First-principles data

We ran r2SCAN+rVV10 on Zn2GeO4 (zinc germanate) in R-3, rhombohedral and found that its electrons' distance to the next band at their edge is 2.89 eV, its holes' least distance to the next band, among the states near their edge is 0.00 eV, its hole mass in the lightest direction is 2.37 mₑ, its hole mass in the heaviest direction is 18.87 mₑ, its distance from the holes' edge to the other spin's is 0.00 eV and its holes' distance to the next band at their edge is 0.04 eV. When AlCu4Pt4 in I4/mmm, tetragonal is calculated with r²SCAN, the volume is 14 Å³/atom. We ran r²SCAN on FeMn4BaGeAs2 in P4/mmm, tetragonal and found that its shear modulus is 30 GPa and its Young's modulus is 78 GPa. When Hf3YCaN5 in R3m, rhombohedral is calculated with r²SCAN, the net moment is 0.0 μB/atom. We ran r²SCAN on Al13Ga8Mg2Sr8Li8SiN31 in P1, triclinic and found that its density is 4.25 g/cm³ and its cohesive energy is 4.64 eV/atom. When Rb6V2O9 in P21, monoclinic is calculated with derived from HSE06, and from the study of self-trapping (r2SCAN, with the carrier's self-interaction removed), with any spin-orbit correction, the computed band gap, with any spin-orbit shift, less the depth of the self-trapped hole's level is 2.44 eV. We ran HSE06 on MgNa2SiO4 in Pc, monoclinic and found that its net moment is 0.0 μB/atom. When LaI2F in I4/m is calculated with r2SCAN+rVV10, the bulk modulus is 13 GPa.